DFT results

Crystal; Symmetry; System; Method; Remark; Result
Cs2UO2Se2; C2/m; at 300 K; r2SCAN+rVV10; -; "lattice thermal conductivity 1.5 W m-1 K-1; phonon thermal conductivity of the isotopically pure crystal 1.5 W m-1 K-1; lattice thermal conductivity including grain-boundary scattering (100 nm grains) 1.2 W m-1 K-1; phonon thermal diffusivity 1.2 mm²/s; ρc_v 1.29 MJ/(m³ K); heat-capacity-weighted phonon–phonon linewidth in per cent of frequency 2.1"
tetragonal Zn4MnTe4Se; I-4, #82; absolute temperature 300 K; r2SCAN+rVV10; -; "lattice thermal conductivity 8.8 W m-1 K-1; phonon thermal conductivity of the isotopically pure crystal 9.0 W m-1 K-1; lattice thermal conductivity including grain-boundary scattering (100 nm grains) 3.5 W m-1 K-1; phonon thermal diffusivity 6.1 mm²/s; ρc_v 1.45 MJ/(m³ K); heat-capacity-weighted phonon–phonon linewidth in per cent of frequency 1.0"
tetragonal SrCa2BiN; P4/mmm, #123; absolute temperature 300 K; r2SCAN+rVV10; -; "lattice thermal conductivity along the a axis 4.7 W m-1 K-1; phonon thermal conductivity along b 4.7 W m-1 K-1; lattice thermal conductivity along [001] 3.6 W m-1 K-1"
monoclinic Cs3AlGe2O7; C2/c, #15; absolute temperature 300 K; r²SCAN; -; "lattice thermal conductivity along the a axis 1.0 W m-1 K-1; phonon thermal conductivity along b 0.56 W m-1 K-1; lattice thermal conductivity along [001] 1.6 W m-1 K-1"
rhombohedral Ag4SnP10; R3m, #160; absolute temperature 600 K; r²SCAN; "metallic, and in good metals electrons carry most of the heat; the lattice part leaves out scattering by electrons, so may be too high"; "lattice thermal conductivity 1.2 W m-1 K-1; phonon thermal conductivity of the isotopically pure crystal 1.2 W m-1 K-1; lattice thermal conductivity including grain-boundary scattering (100 nm grains) 0.87 W m-1 K-1; phonon thermal diffusivity 0.60 mm²/s; ρc_v 1.97 MJ/(m³ K); heat-capacity-weighted phonon–phonon linewidth in per cent of frequency 4.7"
hexagonal Sc2(TeO3)3; P63/m, #176; absolute temperature 600 K; r²SCAN; -; "lattice thermal conductivity 1.1 W m-1 K-1; phonon thermal conductivity of the isotopically pure crystal 1.2 W m-1 K-1; lattice thermal conductivity including grain-boundary scattering (100 nm grains) 1.0 W m-1 K-1; phonon thermal diffusivity 0.51 mm²/s; ρc_v 2.26 MJ/(m³ K); heat-capacity-weighted phonon–phonon linewidth in per cent of frequency 7.4"
orthorhombic La3YV4O16; C222, #21; absolute temperature 600 K; r²SCAN; -; "lattice thermal conductivity along the a axis 3.3 W m-1 K-1; phonon thermal conductivity along b 2.7 W m-1 K-1; lattice thermal conductivity along [001] 2.6 W m-1 K-1"
rhombohedral InAlO2; R-3m, #166; absolute temperature 300 K; r²SCAN; "These force constants put the top of the spectrum at 704 cm⁻¹, where frozen waves give 798, so the fit is doubtful; metallic, and in good metals electrons carry most of the heat; the lattice part leaves out scattering by electrons, so may be too high"; "lattice thermal conductivity 36 W m-1 K-1; phonon thermal conductivity of the isotopically pure crystal 36 W m-1 K-1; lattice thermal conductivity including grain-boundary scattering (100 nm grains) 20 W m-1 K-1; phonon thermal diffusivity 14 mm²/s; ρc_v 2.65 MJ/(m³ K); heat-capacity-weighted phonon–phonon linewidth in per cent of frequency 0.98"